tetragonal zirconium dioxide, Arᵢ defect, with the pure elements as reservoirs by HSE06 (remark: a lower state may be missing; not checked against measurements) -> ΔH_f (E_F = E_VBM + E_g/2) 7.47 eV, ground-state defect charge for E_F − E_V = E_g/2 0.00 e, defect formation energy at the valence band maximum (q = +4) -0.35 eV, defect formation energy at the valence band maximum (q = +2) 2.90 eV, defect formation energy at the valence band maximum (q = 0) 7.47 eV, defect formation energy at the valence band maximum (q = -1) 12.85 eV
wurtzite cadmium sulphide (space group #186), Naᵢ defect, with the pure elements as reservoirs by HSE06 (remark: a lower state may be missing; not checked against measurements) -> ΔH_f (E_F = E_VBM + E_g/2) -1.14 eV, ground-state defect charge for E_F − E_V = E_g/2 1 e, defect formation energy at the valence band maximum (q = +1) -2.25 eV
rhombohedral BTO, C(Ti) defect, with the pure elements as reservoirs by HSE06 (remark: a hybrid suits this metal reservoir poorly; not checked against measurements) -> ΔH_f (E_F = E_VBM + E_g/2) 6.60 eV, ground-state defect charge for E_F − E_V = E_g/2 0.00 e, defect formation energy at the valence band maximum (q = +4) 2.91 eV, defect formation energy at the valence band maximum (q = +3) 3.75 eV, defect formation energy at the valence band maximum (q = 0) 6.60 eV
LiNbO3-type lithium tantalate, P(O) defect, with the pure elements as reservoirs by r2SCAN with HSE06 band edges (remark: not checked against measurements) -> ΔH_f (E_F = E_VBM + E_g/2) 3.27 eV, ground-state defect charge for E_F − E_V = E_g/2 5 e
orthorhombic perovskite PZO (space group #55), P(Zr) defect, with the pure elements as reservoirs by r2SCAN with HSE06 band edges (remark: not checked against measurements) -> ΔH_f (E_F = E_VBM + E_g/2) 4.71 eV, ground-state defect charge for E_F − E_V = E_g/2 1 e
3R-molybdenum disulphide (space group #160), As(Mo) defect, with the pure elements as reservoirs by r2SCAN+rVV10 with HSE06 band edges (remark: not checked against measurements) -> ΔH_f (E_F = E_VBM + E_g/2) 5.46 eV, ground-state defect charge for E_F − E_V = E_g/2 -1 e
rhombohedral indium gallium zinc oxide (ZnInGaO₄) (space group #160), Ir(In) defect, with the pure elements as reservoirs by rev-vdW-DF2 with HSE06 band edges (remark: not checked against measurements) -> ΔH_f (E_F = E_VBM + E_g/2) 2.35 eV, ground-state defect charge for E_F − E_V = E_g/2 1 e
anatase TiO2 (space group I41/amd), Sn on Ti's site, with the pure elements as reservoirs by HSE06 (remark: a hybrid suits this metal reservoir poorly; not checked against measurements) -> ΔH_f (E_F = E_VBM + E_g/2) 5.06 eV, ground-state defect charge for E_F − E_V = E_g/2 0.00 e, defect formation energy at the valence band maximum (q = +2) 3.56 eV, defect formation energy at the valence band maximum (q = 0) 5.06 eV